Calculated properties

[r2SCAN with HSE06 band edges + a hydrogenic model with r2SCAN's band mass] ordered ZnSe0.25S0.75 (space group P-43m), Cl dopant on a Se site, ordered phase of the alloy, optimal growth conditions for incorporation, chemical potentials of -2.07 eV (Cl) and -1.7 eV (Se) relative to their elemental references (remark: not checked against measurements): defect formation energy of the 0 charge state for EF at the valence band edge = 1.68 eV
[DFT-r2SCAN] Ru-substituting Cu at the [001] symmetric tilt Σ5 (210) grain boundary in CsCl-type RuAl, Γ = 1/1.19 atoms/nm² (remark: not checked against measurements): solute binding energy at the most stable site relative to a substitutional site in bulk RuAl, negative if bound = 0.05 eV
[CCSD(T) with measured sublimation enthalpies] overall reaction MoCl5(g) + (5/3) Al(CH3)3(g) → Mo(s) + (5/3) AlCl3(g) + (5/2) C2H6(g): change in enthalpy on reaction, ΔH, at 298 K = -7.48 eV
[RPBE] Ag diffusion along the Σ5 (210)[001] symmetric tilt grain boundary in fcc Ir (remark: the same calculation in r2SCAN missed its lab check): E(substitutional Ag) − E(most stable Ag state there) = 0.00 eV, excess energy of the Ag_Ir–V_Ir defect complex over the most favorable Ag state there = 0.99 eV, excess energy of interstitial or interstitialcy Ag over the most favorable Ag state there = 1.64 eV
[DFT-r2SCAN] amorphous Ga-Zn oxide (Ga:Zn = 5:1), O atom (bonded to 3 Ga; 2.64 Å from the defect) at an O vacancy holding two H (charge +2; as one H on metal and a hydroxyl; the missing O was bonded to 3 Ga; nearest metals Ga at 1.6 Å, Ga at 2.6 Å, Ga at 3.0 Å, Ga at 3.3 Å and Ga at 3.3 Å) (remark: such values missed their lab check; a learned potential made the glass; the sign means little, as η is near 1): ¹⁷O quadrupole coupling C_Q (eQV_zz/h) = 4.47 MHz, asymmetry parameter η of the electric field gradient tensor = 0.91
[RPBE on r2SCAN geometries] hafnium metal (space group P63/mmc), germanium on a hafnium site at an I2-type (0001) stacking fault (remark: not checked against measurements): segregation energy at the site closest to the fault plane (negative = bound) = -0.344 eV
[PBEsol ΔSCF on r2SCAN+rVV10 geometries] clean GaN(10-10) slab, surface Ga atom (bonded to 3 N, and to O of the adsorbate; level with the adsorbate-free surface's top heavy atom; Ga-N 1.91 to 1.98 Å, Ga-adsorbate O 1.87 Å) beside reacted hexafluoroacetylacetone (enol) (split into C5HF6O2 (on Ga and N) and H (on N)), adsorbed at a surface density of 1.01 × 10¹⁴ per cm² (remark: its lab check passed, but had no case like this; other products may be lower): Ga 2p3/2 core-level shift with respect to the substrate line = 0.71 eV
[harmonic transition-state theory on rev-vdW-DF2] the reaction Rh(acac)(CO)2* → Rh(acac)(CO)* + CO* on Rh(111) precovered with 7.6 CO per nm², 1.57 nm² cell, acac: acetylacetonate (remark: this method missed its lab check on clean surfaces' barriers; may be too fast, as any rise to the separated fragments isn't counted): log10 of the forward rate constant in s⁻¹ at 200 °C = 10.4, log10 of the forward rate constant in s⁻¹ at 300 °C = 10.9, log10 of the forward rate constant in s⁻¹ at 400 °C = 11.3, log10 of the reactive sticking probability at 300 °C, assuming no blocking by the layer = 0.0
[vdW-DF2] SiH2(NHtBu)2 adsorbed on bare Pd(111), coverage 0.61 per nm², reacted: split into SiC8H20N2 (on Pd) and 2 × H (on Pd), 2 Si-H bonds opened: minimum Si-Pd distance between adsorbate Si and surface Pd = 2.35 Å
[ωB97M-V//ωB97X-D3(BJ)] homogeneous gas reaction Sn(CH3)4 + GeH2 → Sn(GeH2CH3)(CH3)3 (bond insertion) (remark: this method missed its lab check on activation energies): Δ‡H at 298 K (singlet PES, referenced to separated reactants) = 11.6 kJ/mol
[harmonic transition-state theory on optB88-vdW//rev-vdW-DF2] CH3N(CH2)CH3(ads) → CH3N(CH)CH3(ads) + H(ads) on Al/Cu-terminated θ-CuAl2(101) (remark: the same calculation in rev-vdW-DF2 missed its lab check on barriers): log10 of the forward rate constant in s⁻¹ at 200 °C = 3.9, log10 of the forward rate constant in s⁻¹ at 300 °C = 5.7, log10 of the forward rate constant in s⁻¹ at 400 °C = 7.1, log10 of the reverse reaction rate per site in s⁻¹ at unit coverages and 300 °C = 9.7
[DFT-HSE06] β-gallium sesquioxide (space group C2/m), C-Ti pair (C(O)–Ti(Ga)), charge 0, spin 1/2, on the Ga site with 6 O at a mean 2.00 Å and the O site with 3 Ga at a mean 1.87 Å, about Cs symmetry, nucleus: O with 2 Ga at 1.85 to 2.00 Å and 1 Ti at 1.92 Å, 2.89 Å from the atom with the most spin, mean of 2 alike (remark: this charge is never the stable one): principal component of A(¹⁷O) with the smallest absolute value = 1.89 MHz, oxygen-17 hyperfine interaction tensor eigenvalue with the middle absolute value = 2.10 MHz, principal component of A(¹⁷O) with the largest absolute value = -8.33 MHz, core contribution to the ¹⁷O Fermi contact term = 2.47 MHz
[HSE06-D3(BJ)//r2SCAN+rVV10] β-Si3N4(0001) slab with 6.0 NH2 and 6.0 NH surface sites per nm², reaction B-N-H* + AlCl3 → B-N-AlCl2* + HCl (next cycle's ligand exchange; following N-H* + BCl3 → N-BCl2* + HCl and then N-BCl2* + NH3 → N-BCl(NH2)* + HCl and then N-BCl(NH2)* + NH3 → N-B(NH2)2* + HCl; the grafted B is bonded to one NH of the surface), 1.50 nm² surface cell (remark: not checked against measurements): reactant Ead (negative for exothermic adsorption) = -2.35 eV, ΔE_rxn (separated reactants → separated products) = -1.10 eV, reaction energy ΔEr before product desorption, referenced to the separated reactants = -1.55 eV, energy required to desorb the gaseous product = 0.45 eV
[DFT-r2SCAN] In-Ga-Zn oxide (amorphous, 2:1:3 metal atomic ratio), In atom (neighbours O at 2.18, 2.20, 2.21, 2.23 and 2.33 Å; H at 1.89 Å; nearest metal Zn at 2.99 Å; 1.89 Å from the defect) at an O vacancy holding one H (charge +1; as H on metal; the missing O was bonded to 3 In; nearest metals In at 2.1 Å, In at 2.2 Å, In at 2.6 Å, Ga at 2.7 Å and Ga at 3.2 Å) (remark: not checked against measurements; a learned potential made the glass; without the cell's charged background, about 0.2 eV higher per unit of positive charge; with the core hole its sign may differ): In 1s BE shift (initial state only) vs. mean In BE of the defect-free film = 0.49 eV, change in the atom's initial-state In 1s binding energy on introducing the defect = 0.34 eV
[TASK on r2SCAN geometries] heavily doped SiGe (F-43m) with 1.56% substitution of Ge by Zn ([Zn] = 3.7×10²⁰ cm⁻³), ordered alloy, periodic dopants in charge state q = 0, undoped lattice parameters from r2SCAN, w/o SOC (remark: the same calculation in HSE06 missed its lab check): optical effective mass m*_opt (undoped host, rigid bands, same hole concentration) = 0.293 m_0, unscreened plasma frequency ħω_p (rigid-band model of the undoped host, same hole density) = 1.86 eV
[DD-r2SCAN] rutile germanium(IV) oxide, Ga-Sb pair (Ga(Ge)–Sb(Ge)), most stable configuration of each charge state (remark: not checked against measurements): V_rel (q = 0) = 8.8 Å³, biaxial strain coefficient of the formation energy, (001) plane, tensile strain positive, charge state q = 0 = -160 meV/%, dE_f/dε (uniaxial stress ∥ [100], tensile ε > 0, q = 0) = -42 meV/%
[r2SCAN on r2SCAN+rVV10 geometries] OH-terminated α-cristobalite SiO2(101) bearing 4.9 single Si–OH groups per square nanometer, Bi atom (in C6H18BiClSbSi2; bonded to Cl and Sb, and to O of the surface) of the adsorbed product of the step O-BiCl2* + Sb(SiMe3)3 → O-BiCl(Sb(SiMe3)2)* + SiMe3Cl (earlier: BiCl3 binds at O-H and loses Cl as HCl), adsorbed at a surface density of 0.61 × 10¹⁴ per cm² (remark: the product may have lower forms): net Bader charge of the bismuth atom in the ground state = 1.36 e
[HSE06 on r2SCAN+rVV10 geometries] monoclinic HfO2, space group P21/c, with Y on 12.5% and Mo on 6.25% of cation sites, zero pressure, one Hf26Y4Mo2O64 SQS (remark: not checked against measurements): HOMO energy relative to the polar Pca2_1 phase, anion-aligned = 0.07 eV, conduction band minimum relative to that of the polar Pca21 phase (aligned at the anions) = -0.01 eV
[DFT-HSE06] zinc-blende ZnS (space group F-43m), Pd diffusing interstitially, path: the lowest for long-range travel, charge 0 (remark: not checked against measurements): migration energy = 0.40 eV, migration volume ΔVm = ∂Em/∂P = 4.2 Å³, lowest slope of migration energy vs. tensile biaxial strain in the (001) plane among hop orientations = -17 meV/%, dE_m/dε for in-plane biaxial strain, (001) plane (ε > 0 in tension, max. over orientations) = -15 meV/%, min. dE_m/dε over orientations (uniaxial stress ∥ [110], tensile ε > 0) = -19 meV/%, (∂Em/∂ε)_max over orientations, uniaxial stress along [110], tension positive = 4 meV/%
[HSE06 on r2SCAN geometries] amorphous Ga-Zn oxide (Ga:Zn = 1:5), Zn atom (bonded to 4 O; 3.53 Å from the defect) at an O vacancy (charge 0; the missing O was bonded to 1 Ga and 3 Zn; nearest metals Ga at 1.6 Å, Zn at 1.7 Å, Zn at 2.6 Å, Zn at 2.8 Å and Ga at 3.2 Å) (remark: such values missed their lab check; a learned potential made the glass): ⁶⁷Zn quadrupole coupling C_Q (eQV_zz/h) = 24.0 MHz
[DD-RSH-CAM] calcium difluoride (space group Fm-3m), Pb dopant on a Ca site (remark: spin-orbit coupling matters here, and is left out; the host's gap may be too wide): (2+/0) charge transition level above the VBM = 5.52 eV, (2+/0) charge transition level below the CBM = 7.82 eV, (0/2-) charge transition level above the VBM = 11.20 eV, (0/2-) charge transition level below the CBM = 2.15 eV, (2-/3-) charge transition level above the VBM = 11.44 eV, (2-/3-) charge transition level below the CBM = 1.91 eV
[HSE06 (relaxed in HSE06)] F_O in amorphous In-Ga-Zn-O (In:Ga:Zn = 1:1:2), original local environment of the O site: 2 In at 2.04 and 2.17 Å, 2 Zn at 2.07 and 2.10 Å (remark: a learned potential made the glass; not checked against measurements; one site in one model): Fermi level, counted upwards from the conduction band minimum, at which the ion takes two electrons and parts into a neutral O vacancy and a distant ion (charge +1) = 0.19 eV
[DFT-r2SCAN] titanium (space group P63/mmc), Ar diffusing interstitially, Ar adjacent to 6 Ti at the highest saddle of the three-dimensional diffusion path, with host Ti shifted out of lattice positions: lower Ar vibrational frequency ħω normal to the jump path in a rigid host lattice = 24 meV, vibrational quantum of Ar for the higher of two modes orthogonal to the reaction coordinate (rigid host) = 34 meV
[RPBE//rev-vdW-DF2] the reaction Ru(CH3)Cp(CO)2(g) + 2 HCHO(g) → Ru(s) + 3 C2H2(g) + 4 CO(g) + 3 H2(g) (remark: this method missed its lab check, putting depositions too far uphill): reaction energy (electronic) = 8.51 eV, free energy change of the reaction at 200 °C, 1 bar of each gas = 2.83 eV, free energy change of the reaction at 300 °C, 1 bar of each gas = 1.83 eV, free energy change of the reaction at 400 °C, 1 bar of each gas = 0.83 eV